## Zn2SnRb2Te4 (space group P-1, No. 2), neutral tellurium vacancy defect (3-fold site), 27-atom host supercell
DFT-HSE06 results
computed widest gap near the Fermi level: 0.909 eV
computed gap between filled and empty levels: 0.909 eV

## ZnMg7O8 (space group R-3m, No. 166)
DFT-HSE06 results
computed widest gap near the Fermi level: 5.418 eV
computed gap between filled and empty levels: 5.418 eV

## Na4Ag2SbBi (space group Amm2, No. 38), neutral silver vacancy defect, 32-atom host supercell
DFT-HSE06 results
computed widest gap near the Fermi level: 0.536 eV
computed gap between filled and empty levels: 0.000 eV

## CaGe2O5 (space group P-1), Nb substituting for Ca, 16.7% Nb
WC results
remark: doubtful: the moment doesn't fit the electron count, so bands are partly filled on this k-mesh
computed widest gap near the Fermi level: 2.335 eV
computed gap between filled and empty levels: 0.000 eV

## Rh2O3(II)-type Fe2O3 (space group Pbcn, No. 60), cobalt-for-iron substitution, substitution level 1/16
r2SCANh results
computed widest gap near the Fermi level: 1.702 eV
computed gap between filled and empty levels: 1.702 eV
net spin moment of the cell: 75 μB
largest spin moment on one atom: 4.155 μB
experiment: undoped Fe2O3 (α, R-3c): band gap 2.2 eV (pure)

## Al4CdP4Se (space group R3m, No. 160)
SOGGA results
computed widest gap near the Fermi level: 1.277 eV
computed gap between filled and empty levels: 1.277 eV

## Ni4TiZr2Sb4 (space group I-42m, No. 121), neutral titanium-on-zirconium antisite, 33-atom host supercell
DFT (LDA) results
computed widest gap near the Fermi level: 0.498 eV
computed gap between filled and empty levels: 0.498 eV

## Bi2Si3O9 (space group P6_3/m, No. 176), yttrium-for-bismuth substitution, substitution level 1/4
AM05 results
computed widest gap near the Fermi level: 3.963 eV
computed gap between filled and empty levels: 3.963 eV

## CaO2 (space group C2/c, No. 15)
DFT-r2SCAN results
computed widest gap near the Fermi level: 3.707 eV
computed gap between filled and empty levels: 3.707 eV

## Ba3SrTa2O9 (space group P-3m1), Cs substituting for Ba (12-fold site), 16.7% Cs
r2SCAN+D3(BJ) results
computed widest gap near the Fermi level: 3.796 eV
computed gap between filled and empty levels: 0.000 eV

## Cd3Mg2S4Se (space group Imm2, No. 44), phosphorus-for-sulfur substitution (site 2 of 4), substitution level 1/20
r2SCANh results
computed widest gap near the Fermi level: 1.582 eV
computed gap between filled and empty levels: 1.001 eV
net spin moment of the cell: 1 μB
largest spin moment on one atom: 0.433 μB

## Cu2Sr5O8 (space group I4/mmm, No. 139), calcium-for-strontium substitution (site 2 of 2), substitution level 1/15
DD-RSH-CAM+SOC results
computed widest gap near the Fermi level: 3.786 eV
computed gap between filled and empty levels: 3.786 eV

## SrBi2O6 (space group P-31m)
RS-DDH results
computed widest gap near the Fermi level: 3.473 eV
computed gap between filled and empty levels: 3.473 eV
experiment: optical gap 2.0 eV (diffuse reflectance)

## ilmenite TiNiO3 (space group R-3, No. 148), rhenium-for-titanium substitution, substitution level 1/8
MGGAC results
remark: not the ground state; doubtful: the run may have ended in a false, metastable or unconverged electronic or spin state
computed widest gap near the Fermi level: 1.256 eV
computed gap between filled and empty levels: 0.372 eV

## Sn2F3Cl (space group P213), neutral Sn vacancy (site 1 of 2), 24-atom cell
DFT-PBEsol results
computed widest gap near the Fermi level: 2.472 eV
computed gap between filled and empty levels: 2.472 eV

## TlCu2TaS4 (space group Pm), Sb substituting for Ta, 1 in 4
LC-ωPBE results
computed widest gap near the Fermi level: 7.086 eV
computed gap between filled and empty levels: 7.086 eV